Calculated properties

Calculations on a Si_In center (6-fold site) in rhombohedral CaMnIn4Se8 [R3m] (1/8 substitution) with HSE03 yield a net spin magnetization integrated over the cell of 9.59 μ_B and a maximum spin magnetic moment on a single atom of 4.498 μ_B. With BEEF-vdW, we obtain for a Va_Na^{0} center in rhombohedral sodium azide [R-3m] (32-site supercell, μ_N at the N-rich limit) (remark: doubtful: it includes the strain energy of another functional's geometry) a formation energy E_f of 3.49 eV. Calculations on rocksaline MgMoN2 with SOGGA11 yield a calculated widest band gap in the vicinity of the Fermi level of 0.589 eV and a calculated energy gap between occupied and unoccupied states of 0.589 eV. Calculations on a Ge_C^{0} center in hexagonal Sc4InGeC2 [P-6m2] (supercell size: 32 atoms) with DFT (r2SCAN) yield a N(E) within ~0.4 eV of EF of 0.425 states/eV per atom. With DFT (PBEsol), we obtain for hexagonal Zr6FeSn2 [P-62m] a N(E) within ~0.4 eV of EF of 1.035 states/eV per atom. Calculations on a Va_O^{0} center (site 5 of 8) in monoclinic ordered Hf0.25Ti0.75O2 [Cm] (supercell size: 36 atoms) with r2SCAN+rVV10 yield a calculated widest band gap in the vicinity of the Fermi level of 2.349 eV and a calculated energy gap between occupied and unoccupied states of 0.233 eV. With DFT (PBEsol), we obtain for trigonal Pd7Ag2 [P-31m] a volume per atom of 15.0 A^3/atom. Calculations on an Al_Co^{0} center (next to 8 Co and 4 Nb) in tetragonal TiNbCo5Al [P4/mmm] (32-atom simulation cell, with respect to the elemental phases) with DFT (r2SCAN) yield a formation energy E_f of -0.96 eV.